Relaxed structures from a DFT study of an adlayer of vtms on Al/Cu-terminated θ-CuAl2(101)

They can include metastable forms and reference structures, such as a clean host or a free molecule. Learned potentials proposed many of the starting structures, and made any amorphous part.

A slab (Al48C5Cu24H12Si), relaxed in rev-vdW-DF2 with the first 30 atoms held:
90
Lattice="12.0884 0 0 -3.0221 11.6434 0 0 0 25" pbc="T T F"
Al 3.979 2.763 6
Al 10.023 2.763 6
Al 0.957 6.644 6
Al 7.001 6.644 6
Al -2.065 10.525 6
Al 3.979 10.525 6
Cu 0 1.254 6.348
Cu 6.044 1.254 6.348
Cu 3.022 5.135 6.348
Cu 9.066 5.135 6.348
Cu 0 9.016 6.348
Cu 6.044 9.016 6.348
Al 0.957 3.626 6.696
Al 7.001 3.626 6.696
Al 3.979 7.507 6.696
Al 10.023 7.507 6.696
Al 0.957 11.388 6.696
Al 7.001 11.388 6.696
Al 2.065 1.235 7.896
Al 8.11 1.235 7.896
Al -0.957 5.116 7.896
Al 5.088 5.116 7.896
Al 2.065 8.997 7.896
Al 8.11 8.997 7.896
Cu 3.022 3.607 8.244
Cu 9.066 3.607 8.244
Cu 0 7.488 8.244
Cu 6.044 7.488 8.244
Cu 3.022 11.369 8.244
Cu 9.066 11.369 8.244
Al 5.077 2.087 8.623
Al 11.095 2.074 8.598
Al 2.042 5.956 8.583
Al 8.106 5.971 8.586
Al -0.986 9.84 8.589
Al 5.075 9.848 8.583
Al 0.961 3.561 9.743
Al 7.039 3.589 9.747
Al 3.974 7.448 9.738
Al 10.039 7.449 9.754
Al 0.953 11.319 9.756
Al 7.02 11.335 9.769
Cu 2.98 2.031 10.143
Cu -0.02 5.923 10.131
Cu 6.028 5.929 10.125
Cu 2.991 9.798 10.136
Cu 9.073 2.03 10.219
Cu 9.05 9.814 10.15
Al 6.969 0.499 10.481
Al 10.064 4.3 10.549
Al 3.975 4.391 10.479
Al 7.05 8.226 10.467
Al 0.942 8.258 10.5
Al 0.814 0.558 10.607
Al 8.07 5.845 11.634
Al 2.038 5.899 11.631
Al 5.025 9.624 11.604
Al -1.013 9.768 11.626
Al 5.011 2.031 11.673
Cu 8.981 0.255 11.989
Cu 3.025 0.427 12.022
Al 11.005 2.051 12.033
Cu 6.026 4.336 11.994
Cu 0.093 4.354 12.015
Cu 3.008 8.183 12.03
Cu 9.103 8.152 12.023
Al 1.699 2.555 12.334
Al 7.687 2.583 12.311
Al -1.351 6.379 12.335
Al 4.698 6.437 12.331
Al 1.635 10.269 12.343
Al 7.678 10.169 12.357
C 8.652 1.813 13.937
C 10.159 2.112 13.9
H 8.484 0.705 13.997
H 10.372 3.141 14.243
H 10.728 1.425 14.554
H 5.397 2.322 14.809
H 7.245 4.747 14.859
H 5.945 0.721 15.362
Si 7.798 2.401 15.535
H 8.887 4.662 15.545
C 6.014 1.803 15.56
C 7.859 4.278 15.644
H 5.558 1.99 16.545
H 7.471 4.617 16.618
H 8.738 0.55 16.93
C 8.728 1.65 16.989
H 9.773 1.994 17.018
H 8.255 1.93 17.943

A slab (Al48C5Cu24H12Si), relaxed in rev-vdW-DF2 with the first 30 atoms held:
90
Lattice="12.0884 0 0 -3.0221 11.6434 0 0 0 25" pbc="T T F"
Al 3.979 2.763 6
Al 10.023 2.763 6
Al 0.957 6.644 6
Al 7.001 6.644 6
Al -2.065 10.525 6
Al 3.979 10.525 6
Cu 0 1.254 6.348
Cu 6.044 1.254 6.348
Cu 3.022 5.135 6.348
Cu 9.066 5.135 6.348
Cu 0 9.016 6.348
Cu 6.044 9.016 6.348
Al 0.957 3.626 6.696
Al 7.001 3.626 6.696
Al 3.979 7.507 6.696
Al 10.023 7.507 6.696
Al 0.957 11.388 6.696
Al 7.001 11.388 6.696
Al 2.065 1.235 7.896
Al 8.11 1.235 7.896
Al -0.957 5.116 7.896
Al 5.088 5.116 7.896
Al 2.065 8.997 7.896
Al 8.11 8.997 7.896
Cu 3.022 3.607 8.244
Cu 9.066 3.607 8.244
Cu 0 7.488 8.244
Cu 6.044 7.488 8.244
Cu 3.022 11.369 8.244
Cu 9.066 11.369 8.244
Al 5.075 2.086 8.584
Al 11.102 2.078 8.589
Al 2.055 5.968 8.623
Al 8.074 5.955 8.598
Al -0.98 9.837 8.583
Al 5.084 9.852 8.585
Al 10.027 7.443 9.743
Al 4.016 7.471 9.745
Al 0.951 11.33 9.738
Al 0.953 3.557 9.756
Al 7.021 3.573 9.767
Al 7.017 11.331 9.754
Cu 2.991 2.036 10.136
Cu -0.042 5.913 10.144
Cu 3.005 9.812 10.124
Cu 9.046 9.805 10.131
Cu 9.05 2.051 10.151
Cu 6.051 5.911 10.219
Al 0.942 0.496 10.501
Al 7.048 0.466 10.468
Al 3.947 4.382 10.483
Al 7.042 8.18 10.549
Al 0.951 8.273 10.479
Al 9.882 4.439 10.606
Al 5.024 1.863 11.607
Al 11.075 2.007 11.626
Al 5.048 9.727 11.631
Al -0.985 9.781 11.632
Al 1.991 5.914 11.674
Cu 3.006 0.421 12.03
Cu 9.102 0.39 12.023
Cu 5.96 4.137 11.986
Cu 0.004 4.31 12.023
Al 7.983 5.929 12.034
Cu 3.001 8.219 11.991
Cu 9.158 8.235 12.015
Al 1.636 2.508 12.343
Al -1.323 6.437 12.333
Al 4.673 6.476 12.309
Al 1.676 10.319 12.331
Al 7.715 10.26 12.335
Al 7.678 2.408 12.358
C 5.63 5.721 13.946
C 7.143 5.988 13.904
H 5.436 4.62 14.018
H 7.379 7.01 14.252
H 7.699 5.285 14.55
H 2.392 6.376 14.812
H 4.331 8.72 14.821
H 2.874 4.761 15.385
Si 4.795 6.365 15.534
H 5.97 8.584 15.505
C 2.988 5.841 15.569
C 4.929 8.24 15.612
H 2.544 6.059 16.553
H 4.556 8.609 16.581
H 5.654 4.505 16.966
C 5.695 5.604 17.002
H 6.754 5.902 17.022
H 5.236 5.927 17.95

A slab (Al48C5Cu24H12Si), relaxed in rev-vdW-DF2 with the first 30 atoms held:
90
Lattice="12.0884 0 0 -3.0221 11.6434 0 0 0 25" pbc="T T F"
Al 3.979 2.763 6
Al 10.023 2.763 6
Al 0.957 6.644 6
Al 7.001 6.644 6
Al -2.065 10.525 6
Al 3.979 10.525 6
Cu 0 1.254 6.348
Cu 6.044 1.254 6.348
Cu 3.022 5.135 6.348
Cu 9.066 5.135 6.348
Cu 0 9.016 6.348
Cu 6.044 9.016 6.348
Al 0.957 3.626 6.696
Al 7.001 3.626 6.696
Al 3.979 7.507 6.696
Al 10.023 7.507 6.696
Al 0.957 11.388 6.696
Al 7.001 11.388 6.696
Al 2.065 1.235 7.896
Al 8.11 1.235 7.896
Al -0.957 5.116 7.896
Al 5.088 5.116 7.896
Al 2.065 8.997 7.896
Al 8.11 8.997 7.896
Cu 3.022 3.607 8.244
Cu 9.066 3.607 8.244
Cu 0 7.488 8.244
Cu 6.044 7.488 8.244
Cu 3.022 11.369 8.244
Cu 9.066 11.369 8.244
Al 5.075 2.083 8.624
Al 11.101 2.073 8.606
Al 2.041 5.954 8.584
Al 8.094 5.974 8.578
Al -0.983 9.845 8.581
Al 5.086 9.856 8.593
Al 0.967 3.563 9.742
Al 7.016 3.602 9.726
Al 10.048 7.433 9.746
Al 3.963 7.462 9.73
Al 0.958 11.316 9.755
Al 7.044 11.321 9.777
Cu 2.988 2.033 10.149
Cu -0.025 5.906 10.135
Cu 5.999 5.942 10.112
Cu 9.065 9.788 10.142
Cu 9.052 2.022 10.195
Cu 3.015 9.822 10.152
Al 7.04 8.213 10.447
Al 10.043 4.29 10.544
Al 3.929 4.41 10.477
Al 0.954 8.256 10.493
Al 0.843 0.532 10.581
Al 7.037 0.502 10.561
Al 8.041 5.847 11.615
Al 5.057 9.665 11.619
Al -1.005 9.765 11.616
Al 5.045 2.048 11.666
Al 1.996 5.892 11.664
Al 11.004 2.014 11.949
Cu 9.167 0.276 12.034
Cu 3.036 0.433 12.022
Cu 0.04 4.301 12.027
Cu 5.96 4.366 11.966
Cu 9.134 8.105 12.006
Cu 3.007 8.195 12.024
Al 1.671 2.532 12.332
Al 7.776 2.797 12.276
Al -1.353 6.333 12.344
Al 4.672 6.454 12.319
Al 1.632 10.269 12.338
Al 7.682 10.027 12.36
C 9.945 1.624 13.758
C 8.839 2.657 13.976
H 9.6 0.614 14.072
H 9.265 3.679 14.053
H 10.842 1.774 14.395
H 6.122 0.776 14.495
H 5.861 3.832 14.938
H 4.505 11.514 15.103
C 6.855 0.717 15.317
Si 7.792 2.341 15.518
C 6.578 3.755 15.771
H 7.101 4.722 15.848
H 6.299 0.471 16.236
H 6.001 3.611 16.699
H 9.646 1.383 16.907
C 8.931 2.213 17.014
H 9.511 3.139 17.149
H 8.354 2.041 17.936

A slab (Al48C5Cu24H12Si), relaxed in rev-vdW-DF2 with the first 30 atoms held:
90
Lattice="12.0884 0 0 -3.0221 11.6434 0 0 0 25" pbc="T T F"
Al 3.979 2.763 6
Al 10.023 2.763 6
Al 0.957 6.644 6
Al 7.001 6.644 6
Al -2.065 10.525 6
Al 3.979 10.525 6
Cu 0 1.254 6.348
Cu 6.044 1.254 6.348
Cu 3.022 5.135 6.348
Cu 9.066 5.135 6.348
Cu 0 9.016 6.348
Cu 6.044 9.016 6.348
Al 0.957 3.626 6.696
Al 7.001 3.626 6.696
Al 3.979 7.507 6.696
Al 10.023 7.507 6.696
Al 0.957 11.388 6.696
Al 7.001 11.388 6.696
Al 2.065 1.235 7.896
Al 8.11 1.235 7.896
Al -0.957 5.116 7.896
Al 5.088 5.116 7.896
Al 2.065 8.997 7.896
Al 8.11 8.997 7.896
Cu 3.022 3.607 8.244
Cu 9.066 3.607 8.244
Cu 0 7.488 8.244
Cu 6.044 7.488 8.244
Cu 3.022 11.369 8.244
Cu 9.066 11.369 8.244
Al 5.08 2.091 8.589
Al 11.105 2.082 8.583
Al 2.056 5.966 8.625
Al 8.073 5.952 8.602
Al -0.982 9.836 8.583
Al 5.072 9.855 8.577
Al 10.024 7.448 9.725
Al 3.996 7.485 9.726
Al 0.939 11.345 9.729
Al 7.022 11.316 9.744
Al 0.957 3.557 9.753
Al 7.036 3.558 9.765
Cu 9.063 2.032 10.14
Cu 3.006 2.057 10.148
Cu -0.036 5.914 10.14
Cu 2.975 9.825 10.11
Cu 9.039 9.791 10.134
Cu 6.048 5.901 10.221
Al 7.038 0.454 10.444
Al 0.946 0.498 10.495
Al 0.907 8.295 10.472
Al 3.998 4.389 10.554
Al 9.863 4.436 10.616
Al 7.032 8.158 10.559
Al 5.042 1.888 11.618
Al 11.08 2.011 11.613
Al 5.021 9.732 11.608
Al 2.018 5.939 11.681
Al -1.025 9.775 11.666
Cu 2.997 0.432 12.024
Cu 9.126 0.352 12.005
Cu 6.102 4.14 12.007
Cu 0.007 4.322 12.014
Cu 9.109 8.2 12.027
Cu 2.933 8.256 11.965
Al 7.983 5.922 12.118
Al 7.674 2.284 12.341
Al 1.631 2.517 12.337
Al -1.313 6.465 12.291
Al 4.765 6.704 12.266
Al 7.715 10.23 12.342
Al 1.652 10.343 12.322
H 6.481 4.512 13.943
C 6.917 5.548 13.866
C 5.761 6.553 13.996
H 6.122 7.573 14.22
H 10.062 4.417 14.423
H 5.047 6.28 14.794
H 9.405 7.55 15.029
H 8.959 3.201 15.105
C 9.377 4.21 15.261
Si 8.009 5.494 15.43
C 8.724 7.19 15.815
H 7.93 7.943 15.939
H 9.982 4.178 16.181
H 6.434 3.993 16.667
H 9.291 7.146 16.759
C 6.901 4.971 16.863
H 6.096 5.699 17.044
H 7.484 4.881 17.793

A slab (Al48C5Cu24H12Si), relaxed in rev-vdW-DF2 with the first 30 atoms held:
90
Lattice="12.0884 0 0 -3.0221 11.6434 0 0 0 25" pbc="T T F"
Al 3.979 2.763 6
Al 10.023 2.763 6
Al 0.957 6.644 6
Al 7.001 6.644 6
Al -2.065 10.525 6
Al 3.979 10.525 6
Cu 0 1.254 6.348
Cu 6.044 1.254 6.348
Cu 3.022 5.135 6.348
Cu 9.066 5.135 6.348
Cu 0 9.016 6.348
Cu 6.044 9.016 6.348
Al 0.957 3.626 6.696
Al 7.001 3.626 6.696
Al 3.979 7.507 6.696
Al 10.023 7.507 6.696
Al 0.957 11.388 6.696
Al 7.001 11.388 6.696
Al 2.065 1.235 7.896
Al 8.11 1.235 7.896
Al -0.957 5.116 7.896
Al 5.088 5.116 7.896
Al 2.065 8.997 7.896
Al 8.11 8.997 7.896
Cu 3.022 3.607 8.244
Cu 9.066 3.607 8.244
Cu 0 7.488 8.244
Cu 6.044 7.488 8.244
Cu 3.022 11.369 8.244
Cu 9.066 11.369 8.244
Al 5.075 2.085 8.583
Al 11.102 2.077 8.589
Al 2.055 5.968 8.622
Al 8.073 5.955 8.598
Al -0.98 9.837 8.583
Al 5.084 9.852 8.586
Al 10.027 7.443 9.744
Al 4.017 7.469 9.747
Al 0.953 11.328 9.739
Al 0.952 3.557 9.756
Al 7.019 3.572 9.771
Al 7.018 11.329 9.754
Cu 2.99 2.034 10.136
Cu 9.049 2.05 10.15
Cu -0.044 5.912 10.143
Cu 3.006 9.808 10.126
Cu 9.046 9.804 10.132
Cu 6.051 5.91 10.219
Al 0.943 0.494 10.5
Al 7.053 0.46 10.467
Al 3.947 4.378 10.479
Al 7.042 8.18 10.549
Al 0.954 8.271 10.48
Al 9.878 4.438 10.608
Al 5.027 1.859 11.6
Al 11.074 2.004 11.625
Al 5.047 9.722 11.639
Al -0.984 9.779 11.631
Al 1.987 5.91 11.669
Cu 3.008 0.419 12.03
Cu 9.103 0.388 12.023
Cu 5.957 4.135 11.99
Cu 0.001 4.307 12.021
Al 7.981 5.933 12.037
Cu 3.005 8.215 11.996
Cu 9.159 8.234 12.016
Al 1.633 2.504 12.342
Al -1.326 6.434 12.335
Al 4.656 6.454 12.311
Al 1.677 10.316 12.332
Al 7.713 10.256 12.336
Al 7.679 2.405 12.355
C 5.62 5.657 13.924
C 7.123 5.979 13.9
H 5.469 4.544 13.964
H 7.317 7.01 14.248
H 7.697 5.298 14.555
H 2.348 6.126 14.782
H 4.221 8.548 14.926
H 2.899 4.502 15.26
C 2.962 5.573 15.512
Si 4.744 6.177 15.534
C 4.798 8.047 15.72
H 5.829 8.433 15.684
H 2.497 5.708 16.502
H 4.365 8.348 16.687
H 5.659 4.264 16.855
C 5.655 5.36 16.965
H 6.701 5.696 17.022
H 5.17 5.6 17.924

A slab (Al48C10Cu24H24Si2), relaxed in rev-vdW-DF2 with the first 30 atoms held:
108
Lattice="12.0884 0 0 -3.0221 11.6434 0 0 0 25" pbc="T T F"
Al 3.979 2.763 6
Al 10.023 2.763 6
Al 0.957 6.644 6
Al 7.001 6.644 6
Al -2.065 10.525 6
Al 3.979 10.525 6
Cu 0 1.254 6.348
Cu 6.044 1.254 6.348
Cu 3.022 5.135 6.348
Cu 9.066 5.135 6.348
Cu 0 9.016 6.348
Cu 6.044 9.016 6.348
Al 0.957 3.626 6.696
Al 7.001 3.626 6.696
Al 3.979 7.507 6.696
Al 10.023 7.507 6.696
Al 0.957 11.388 6.696
Al 7.001 11.388 6.696
Al 2.065 1.235 7.896
Al 8.11 1.235 7.896
Al -0.957 5.116 7.896
Al 5.088 5.116 7.896
Al 2.065 8.997 7.896
Al 8.11 8.997 7.896
Cu 3.022 3.607 8.244
Cu 9.066 3.607 8.244
Cu 0 7.488 8.244
Cu 6.044 7.488 8.244
Cu 3.022 11.369 8.244
Cu 9.066 11.369 8.244
Al 5.064 2.082 8.572
Al 11.108 2.082 8.572
Al 2.051 5.968 8.588
Al 8.095 5.968 8.588
Al -0.985 9.843 8.631
Al 5.059 9.843 8.631
Al 0.952 3.566 9.721
Al 6.997 3.566 9.721
Al 0.984 11.359 9.721
Al 7.028 11.359 9.721
Al 4.013 7.433 9.77
Al 10.057 7.433 9.771
Cu 2.961 2.04 10.103
Cu 9.005 2.04 10.102
Cu -0.002 5.923 10.147
Cu 6.042 5.923 10.147
Cu 2.987 9.77 10.206
Cu 9.031 9.77 10.206
Al 4.004 4.33 10.437
Al 10.048 4.33 10.437
Al 0.906 0.435 10.518
Al 6.95 0.435 10.518
Al 0.867 8.293 10.628
Al 6.911 8.293 10.628
Al 4.987 1.974 11.622
Al 11.031 1.974 11.622
Al 2.019 5.772 11.599
Al 8.063 5.772 11.599
Cu 2.95 0.464 11.952
Cu 8.994 0.464 11.952
Cu 0.02 4.229 11.998
Cu 6.064 4.229 11.998
Cu 3.081 8.029 12.014
Cu 9.126 8.029 12.014
Al -1.12 9.818 11.995
Al 4.924 9.818 11.994
Al 1.638 2.491 12.319
Al 7.682 2.491 12.319
Al 1.644 10.455 12.292
Al 7.688 10.456 12.292
Al -1.421 6.146 12.355
Al 4.623 6.146 12.355
C -2.161 9.411 13.778
C 3.885 9.412 13.778
H 3.534 8.389 14.044
H 9.576 8.389 14.044
C 2.75 10.421 13.974
C 8.794 10.422 13.973
H -2.898 11.46 13.995
H 3.145 11.46 13.996
H -1.311 9.552 14.473
H 4.735 9.554 14.473
H 0.515 8.184 14.558
H 6.559 8.185 14.562
H -0.246 11.507 14.943
H 5.798 11.51 14.939
C 1.031 8.395 15.509
C 7.074 8.398 15.513
H 1.813 7.628 15.63
H 7.856 7.631 15.637
Si 1.779 10.13 15.564
Si 7.823 10.133 15.564
H 3.97 0.811 15.844
H 10.014 0.815 15.841
C 0.468 11.464 15.78
C 6.511 11.468 15.778
H 0.304 8.249 16.325
H 6.347 8.254 16.328
H -0.103 11.309 16.709
H 5.939 11.313 16.706
H -2.287 9.477 16.957
H 3.758 9.47 16.955
C 2.944 10.206 17.045
C 8.988 10.213 17.046
H -2.646 11.211 17.138
H 3.399 11.204 17.14
H 2.402 9.992 17.98
H 8.445 10.002 17.981

A slab (Al48C10Cu24H24Si2), relaxed in rev-vdW-DF2 with the first 30 atoms held:
108
Lattice="12.0884 0 0 -3.0221 11.6434 0 0 0 25" pbc="T T F"
Al 3.979 2.763 6
Al 10.023 2.763 6
Al 0.957 6.644 6
Al 7.001 6.644 6
Al -2.065 10.525 6
Al 3.979 10.525 6
Cu 0 1.254 6.348
Cu 6.044 1.254 6.348
Cu 3.022 5.135 6.348
Cu 9.066 5.135 6.348
Cu 0 9.016 6.348
Cu 6.044 9.016 6.348
Al 0.957 3.626 6.696
Al 7.001 3.626 6.696
Al 3.979 7.507 6.696
Al 10.023 7.507 6.696
Al 0.957 11.388 6.696
Al 7.001 11.388 6.696
Al 2.065 1.235 7.896
Al 8.11 1.235 7.896
Al -0.957 5.116 7.896
Al 5.088 5.116 7.896
Al 2.065 8.997 7.896
Al 8.11 8.997 7.896
Cu 3.022 3.607 8.244
Cu 9.066 3.607 8.244
Cu 0 7.488 8.244
Cu 6.044 7.488 8.244
Cu 3.022 11.369 8.244
Cu 9.066 11.369 8.244
Al 5.075 2.088 8.579
Al 11.092 2.068 8.578
Al 2.065 5.978 8.614
Al 8.063 5.951 8.592
Al -0.984 9.838 8.615
Al 5.058 9.845 8.585
Al 7.042 3.542 9.744
Al 0.935 3.572 9.737
Al 10.01 7.437 9.724
Al 4.032 7.489 9.738
Al 7.018 11.316 9.732
Al 0.947 11.369 9.705
Cu 9.041 2.01 10.13
Cu 2.966 2.059 10.116
Cu -0.046 5.92 10.137
Cu 2.967 9.8 10.149
Cu 9.012 9.779 10.137
Cu 6.063 5.879 10.189
Al 7.034 0.375 10.483
Al 0.89 0.519 10.469
Al 4.021 4.31 10.49
Al 0.922 8.285 10.514
Al 9.833 4.423 10.604
Al 6.916 8.189 10.616
Al 5.006 1.868 11.594
Al 11.035 2.008 11.631
Al 1.975 5.832 11.638
Al -1.049 9.804 11.678
Al 4.937 9.714 11.853
Cu 9.115 0.34 12.001
Cu 2.904 0.468 11.966
Cu 6.099 4.088 11.976
Cu -0.05 4.308 12.003
Cu 2.985 8.125 11.963
Cu 9.082 8.192 12.014
Al 7.938 5.918 12.084
Al 4.638 6.335 12.204
Al 7.656 2.246 12.331
Al 1.594 2.538 12.323
Al -1.373 6.43 12.281
Al 7.689 10.223 12.329
Al 1.652 10.498 12.258
C 3.847 9.289 13.7
C 6.862 5.5 13.829
H 6.499 4.439 13.918
C 5.638 6.428 13.939
C 2.749 10.323 13.937
H 3.184 11.343 13.996
H 5.944 7.479 14.088
H 3.558 8.293 14.093
H 4.786 9.504 14.25
H 10.026 4.468 14.438
H -0.026 8.534 14.528
H 4.975 6.159 14.783
H 9.313 7.593 14.988
H -0.142 11.591 14.999
H 8.936 3.245 15.124
H 1.374 7.57 15.051
C 9.334 4.264 15.271
C 0.74 8.432 15.316
Si 7.941 5.523 15.401
Si 1.741 10.019 15.505
C 8.611 7.244 15.76
H 7.799 7.984 15.832
C 0.588 11.472 15.816
H 4.172 0.773 15.898
H 9.928 4.256 16.199
H 0.217 8.183 16.253
H 6.374 4.022 16.653
H 9.143 7.239 16.725
C 6.833 5.006 16.839
H 3.6 8.965 16.814
H 0.026 11.332 16.753
H 6.022 5.729 17.014
C 2.926 9.824 16.959
H 3.55 10.722 17.085
H 7.417 4.93 17.77
H 2.376 9.661 17.899

A slab (Al48C10Cu24H24Si2), relaxed in rev-vdW-DF2 with the first 30 atoms held:
108
Lattice="12.0884 0 0 -3.0221 11.6434 0 0 0 25" pbc="T T F"
Al 3.979 2.763 6
Al 10.023 2.763 6
Al 0.957 6.644 6
Al 7.001 6.644 6
Al -2.065 10.525 6
Al 3.979 10.525 6
Cu 0 1.254 6.348
Cu 6.044 1.254 6.348
Cu 3.022 5.135 6.348
Cu 9.066 5.135 6.348
Cu 0 9.016 6.348
Cu 6.044 9.016 6.348
Al 0.957 3.626 6.696
Al 7.001 3.626 6.696
Al 3.979 7.507 6.696
Al 10.023 7.507 6.696
Al 0.957 11.388 6.696
Al 7.001 11.388 6.696
Al 2.065 1.235 7.896
Al 8.11 1.235 7.896
Al -0.957 5.116 7.896
Al 5.088 5.116 7.896
Al 2.065 8.997 7.896
Al 8.11 8.997 7.896
Cu 3.022 3.607 8.244
Cu 9.066 3.607 8.244
Cu 0 7.488 8.244
Cu 6.044 7.488 8.244
Cu 3.022 11.369 8.244
Cu 9.066 11.369 8.244
Al 5.051 2.075 8.598
Al 11.099 2.076 8.593
Al 2.037 5.953 8.581
Al 8.087 5.963 8.582
Al -1.005 9.839 8.591
Al 5.089 9.854 8.618
Al 0.972 3.558 9.733
Al 6.982 3.591 9.699
Al 10.069 7.435 9.692
Al 3.962 7.452 9.746
Al 0.948 11.31 9.743
Al 7.051 11.35 9.761
Cu 2.973 2.023 10.134
Cu -0.016 5.907 10.124
Cu 5.987 5.922 10.111
Cu 2.985 9.807 10.144
Cu 9.011 2.044 10.171
Cu 9.074 9.77 10.217
Al 7.015 0.512 10.504
Al 10.062 4.286 10.503
Al 3.908 4.398 10.474
Al 6.979 8.203 10.469
Al 0.919 0.418 10.595
Al 0.789 8.324 10.596
Al 5.008 2.02 11.643
Al 7.999 5.683 11.638
Al 1.977 5.906 11.641
Al 5.021 9.757 11.63
Al 11.043 1.96 11.738
Cu 9.022 7.906 11.86
Cu 3.061 0.44 12.012
Cu 9.15 0.389 12.034
Cu 0.052 4.259 12
Cu 5.912 4.338 11.977
Cu 2.994 8.203 12.015
Al -1.141 9.779 12.074
Al 1.646 2.471 12.33
Al 7.635 2.699 12.29
Al -1.367 6.249 12.315
Al 4.624 6.418 12.327
Al 7.683 10.128 12.304
Al 1.657 10.305 12.326
C 9.859 1.499 13.697
H 10.492 2.408 13.805
C 8.401 1.877 13.966
C -1.946 9.639 13.968
H 7.787 0.967 14.136
C 8.685 10.124 14.063
H 8.705 11.221 14.219
H -1.827 8.603 14.325
H 10.28 0.767 14.399
H 7.24 7.14 14.502
H -1.28 10.269 14.586
H 9.387 4.921 14.673
H 5.347 9.454 14.67
H 6.241 4.336 14.904
H 8.765 7.106 15.414
C 7.741 7.505 15.415
H 5.774 11.005 15.433
Si 7.713 9.382 15.506
C 5.904 9.916 15.502
H 5.696 2.789 15.588
Si 8.193 2.903 15.559
H 10.498 3.887 15.6
C 9.47 4.281 15.567
C 6.448 3.589 15.687
H 7.213 7.071 16.279
H 5.421 9.586 16.438
H 9.332 4.924 16.45
H 6.297 4.073 16.665
H 9.52 1.328 16.995
C 8.52 1.787 17.043
H 7.779 0.975 17.113
C 8.519 9.941 17.117
H 9.574 9.631 17.159
H 8.491 11.038 17.215
H 8.467 2.37 17.976
H 8.005 9.513 17.991

A slab (Al48C10Cu24H24Si2), relaxed in rev-vdW-DF2 with the first 30 atoms held:
108
Lattice="12.0884 0 0 -3.0221 11.6434 0 0 0 25" pbc="T T F"
Al 3.979 2.763 6
Al 10.023 2.763 6
Al 0.957 6.644 6
Al 7.001 6.644 6
Al -2.065 10.525 6
Al 3.979 10.525 6
Cu 0 1.254 6.348
Cu 6.044 1.254 6.348
Cu 3.022 5.135 6.348
Cu 9.066 5.135 6.348
Cu 0 9.016 6.348
Cu 6.044 9.016 6.348
Al 0.957 3.626 6.696
Al 7.001 3.626 6.696
Al 3.979 7.507 6.696
Al 10.023 7.507 6.696
Al 0.957 11.388 6.696
Al 7.001 11.388 6.696
Al 2.065 1.235 7.896
Al 8.11 1.235 7.896
Al -0.957 5.116 7.896
Al 5.088 5.116 7.896
Al 2.065 8.997 7.896
Al 8.11 8.997 7.896
Cu 3.022 3.607 8.244
Cu 9.066 3.607 8.244
Cu 0 7.488 8.244
Cu 6.044 7.488 8.244
Cu 3.022 11.369 8.244
Cu 9.066 11.369 8.244
Al 5.075 2.088 8.579
Al 11.092 2.068 8.578
Al 2.066 5.978 8.614
Al 8.062 5.951 8.591
Al -0.984 9.839 8.614
Al 5.058 9.845 8.585
Al 7.042 3.543 9.743
Al 0.935 3.572 9.737
Al 10.009 7.438 9.722
Al 4.033 7.488 9.739
Al 7.017 11.318 9.731
Al 0.947 11.369 9.705
Cu 9.04 2.011 10.13
Cu 2.966 2.059 10.116
Cu -0.045 5.92 10.136
Cu 2.968 9.801 10.149
Cu 9.013 9.781 10.136
Cu 6.065 5.88 10.192
Al 7.033 0.378 10.485
Al 0.889 0.521 10.469
Al 4.021 4.31 10.488
Al 0.923 8.284 10.513
Al 9.831 4.425 10.606
Al 6.915 8.191 10.616
Al 5.005 1.867 11.597
Al 11.035 2.01 11.633
Al 1.975 5.832 11.638
Al -1.048 9.805 11.675
Al 4.937 9.717 11.854
Cu 9.114 0.343 12.001
Cu 2.904 0.469 11.965
Cu 6.097 4.087 11.974
Cu -0.051 4.309 12.002
Cu 2.987 8.124 11.963
Cu 9.083 8.195 12.012
Al 7.937 5.923 12.091
Al 4.637 6.33 12.205
Al 7.657 2.25 12.335
Al 1.594 2.539 12.323
Al -1.372 6.434 12.278
Al 7.69 10.227 12.327
Al 1.648 10.494 12.257
C 3.849 9.293 13.702
C 6.873 5.521 13.842
H 6.53 4.454 13.937
C 5.634 6.43 13.943
C 2.738 10.313 13.941
H 3.161 11.337 14.012
H 5.925 7.485 14.09
H 3.574 8.293 14.096
H 4.786 9.522 14.249
H 10.063 4.564 14.484
H 0.023 8.438 14.496
H 4.971 6.154 14.783
H 9.289 7.677 14.964
H -0.206 11.492 14.985
H 1.439 7.517 15.055
H 8.985 3.33 15.168
C 9.365 4.355 15.311
C 0.775 8.363 15.3
Si 7.95 5.593 15.414
Si 1.725 9.98 15.5
C 8.588 7.333 15.739
H 7.762 8.06 15.789
C 0.525 11.395 15.804
H 4.078 0.714 15.889
H 9.95 4.365 16.246
H 0.241 8.104 16.229
H 6.409 4.093 16.701
H 9.113 7.359 16.708
H -0.035 11.237 16.739
H 3.611 8.989 16.82
C 6.852 5.089 16.864
H 6.029 5.802 17.023
C 2.903 9.82 16.964
H 3.491 10.741 17.1
H 7.438 5.045 17.796
H 2.351 9.632 17.898
